First-principles data

According to PET-OMAD-S (machine-learned potential), Al4PAs2Sb (#111) has a polycrystalline shear modulus in the Voigt-Reuss-Hill approximation of 35.03 GPa, a Young's modulus E in the Hill approximation of 89.28 GPa, a stiffness matrix element C11 of 97.11 GPa, a stiffness matrix element C12 of 49.46 GPa, a stiffness matrix element C13 of 50.44 GPa and a stiffness matrix element C33 of 98.31 GPa.
At the PBEsol+DMFT level, WMoS2Se2 (#8) shows a largest persistent d-electron local moment in the paramagnet of 0.000 μB and a largest instantaneous d-shell moment m_inst of 1.734 μB.
According to r²SCANh, HgZn2CdSSe3 (Cm) (-1.5% biaxial strain in the (001) plane) has a calculated lowest direct band-gap energy E_dir of 1.306 eV.
According to DFT-PBEsol, K3LuBrCl5 (P1) (remark: without LO-TO splitting) has a highest phonon wavenumber at q = 0 (without LO–TO splitting) of 263 cm^-1.
According to DFT-r2SCAN, LaMgNO (#26) has an a-axis length of 3.980 Å, a cell parameter along the b axis of 6.029 Å, a unit-cell parameter c of 5.466 Å, a density of 4.893 g/cm^3 and a nearest-neighbor distance averaged over all atoms of 2.122 Å.
At the r²SCAN+D3(BJ) level, vulcanite CuTe (+1.5% equibiaxial strain in (001)) shows a minimum optical phonon frequency ω_min at the Γ point (imaginary modes negative) of 74.92 cm^-1.
According to M05-2X, Mg4Cd2SOTe4 (#5) has a calculated lowest direct band-gap energy E_dir of 4.042 eV.
At the DFT-HSE06 level, CdNa2Se2 (#156) shows a calculated bandgap of 1.5 eV.